Compound & Case & Theory & Remark & A_iso(⁶⁹Ga) [MHz] & Principal hyperfine parameter Aii(⁶⁹Ga), smallest by absolute value [MHz] & Intermediate-magnitude principal component of the gallium-69 hyperfine interaction [MHz] & Largest-magnitude principal component of the gallium-69 hyperfine interaction [MHz] \\
\hline
amorphous 1:2:1 indium-gallium-zinc oxide & Ga atom (neighbours O at 1.88, 1.91 and 1.96 Å; nearest metal Zn at 2.94 Å; 1.93 Å from the defect) with the most spin in its sphere at an O vacancy (charge +1; the missing O was bonded to 1 In, 1 Ga and 1 Zn; nearest metals Ga at 1.9 Å, Zn at 2.0 Å, In at 2.9 Å, Ga at 3.1 Å and Ga at 3.2 Å) & r²SCAN & not checked against measurements; a learned potential made the glass; this method's Ga and In couplings were 30 to 70% too small in two measured radicals; the isotropic part lacks core polarization; this form is never the stable one in HSE06 & 2287 & 2217 & 2220 & 2423 \\
a-InGaZnO4 (low density, 5.24 g/cc) & Ga atom (neighbours O at 1.84, 1.86, 1.87 and 1.89 Å; nearest metal Ga at 3.07 Å; 6.39 Å from the defect) at an O vacancy holding one H (charge 0; as H on metal; the missing O was bonded to 1 In and 2 Zn; nearest metals Zn at 1.9 Å, In at 2.4 Å, Zn at 2.9 Å, Ga at 3.1 Å and Ga at 3.4 Å) & r²SCAN & not checked against measurements; a learned potential made the glass; the structure isn't a minimum in HSE06; this method's Ga and In couplings were 30 to 70% too small in two measured radicals; the isotropic part lacks core polarization; this form is never the stable one in HSE06 & 36.7 & 35.2 & 35.7 & 39.4 \\
amorphous 1:3:2 indium-gallium-zinc oxide & Ga atom (neighbours O at 1.85, 1.86 and 1.90 Å; H at 1.62 Å; nearest metal Ga at 2.83 Å; 1.62 Å from the defect) at an O vacancy holding one H (charge 0; as H on metal; the missing O was bonded to 2 Ga and 1 Zn; nearest metals Ga at 1.8 Å, Ga at 1.9 Å, Zn at 2.6 Å, Ga at 3.5 Å and Zn at 3.6 Å) & LAK on r2SCAN geometries & not checked against measurements; a learned potential made the glass; the isotropic part lacks core polarization; this form is never the stable one in HSE06 & 876 & 848 & 849 & 930 \\
amorphous 1:1:2 indium-gallium-zinc oxide & Ga atom (neighbours O at 1.85, 1.86, 1.87 and 1.90 Å; nearest metal Zn at 3.00 Å; 4.74 Å from the defect) at an O vacancy (charge +1; the missing O was bonded to 1 Ga and 2 Zn; nearest metals Ga at 1.8 Å, Zn at 2.0 Å, Zn at 2.4 Å, Zn at 3.5 Å and Zn at 3.7 Å) & HSE06 on r2SCAN geometries & not checked against measurements; a learned potential made the glass; this method's Ga and In couplings were 30 to 70% too small in two measured radicals; the isotropic part lacks core polarization; this form is never the stable one in HSE06 & 23.1 & 21.7 & 21.7 & 25.9 \\
amorphous gallium-zinc oxide (5:1 Ga:Zn) & Ga atom (neighbours O at 1.82, 1.85, 1.93 and 2.12 Å; nearest metal Ga at 2.78 Å; 1.74 Å from the defect) with the most spin in its sphere at an O vacancy (charge +1; the missing O was bonded to 2 Ga and 1 Zn; nearest metals Ga at 1.6 Å, Ga at 1.7 Å, Zn at 2.2 Å, Ga at 2.9 Å and Ga at 3.2 Å) & r²SCAN & not checked against measurements; a learned potential made the glass; this method's Ga and In couplings were 30 to 70% too small in two measured radicals; the isotropic part lacks core polarization; this form is never the stable one in HSE06 & 1237 & 1194 & 1198 & 1318 \\
amorphous Ga-Zn oxide (Ga:Zn = 2:1) & Ga atom (neighbours O at 1.84, 1.86 and 1.88 Å; nearest metal Zn at 2.62 Å; 2.4 Å from the defect) with the most spin in its sphere at an O vacancy holding one H (charge 0; as H on metal; the missing O was bonded to 2 Ga and 1 Zn; nearest metals Zn at 1.8 Å, Ga at 1.8 Å, Ga at 2.4 Å, Ga at 3.0 Å and Ga at 3.3 Å) & r²SCAN & not checked against measurements; a learned potential made the glass; this method's Ga and In couplings were 30 to 70% too small in two measured radicals; the isotropic part lacks core polarization; this form is never the stable one in HSE06 & 1687 & 1622 & 1625 & 1815 \\
amorphous Ga-Zn oxide (Ga:Zn = 1:1) & Ga atom (neighbours O at 1.81, 1.83, 1.83 and 1.89 Å; nearest metal Zn at 2.81 Å; 6.13 Å from the defect) at an O vacancy holding one H (charge 0; as H on metal; the missing O was bonded to 1 Ga and 2 Zn; nearest metals Zn at 1.5 Å, Zn at 2.1 Å, Ga at 2.7 Å, Ga at 3.0 Å and Ga at 3.4 Å) & HSE06 on r2SCAN geometries & not checked against measurements; a learned potential made the glass; this method's Ga and In couplings were 30 to 70% too small in two measured radicals; the isotropic part lacks core polarization; this form is never the stable one in HSE06 & 66.5 & 63.1 & 63.8 & 72.6 \\
amorphous Ga-Zn oxide (Ga:Zn = 1:2) & Ga atom (neighbours O at 1.83, 1.85 and 1.88 Å; nearest metal Zn at 2.68 Å; 3.48 Å from the defect) with the most spin in its sphere at an O vacancy holding one H (charge 0; as H on metal; the missing O was bonded to 2 Ga and 2 Zn; nearest metals Ga at 1.8 Å, Zn at 2.6 Å, Zn at 2.8 Å, Zn at 3.3 Å and Ga at 3.4 Å) & LAK on r2SCAN geometries & not checked against measurements; a learned potential made the glass; the isotropic part lacks core polarization; this form is never the stable one in HSE06 & 1479 & 1404 & 1405 & 1627 \\